Simulation summary

hydroxylated monoclinic HfO₂(001) surface (7.6 bridging OH/nm²), surface Hf atom (bonded to 6 O, and to Cl of the adsorbate; 1.1 Å below the adsorbate-free surface's top heavy atom) beside intact adsorbed BCl3, θ = 0.95 nm⁻² / r²SCAN ΔSCF on r²SCAN+rVV10 geometries (remark: its lab check passed, but had no case like this; its calibration, in a metal, may not carry over; less sure for a transition metal in a compound) / Hf 4f7/2 BE (vs. E_vac of the adsorbate-free surface, one-point calibration to experiment) 21.83 eV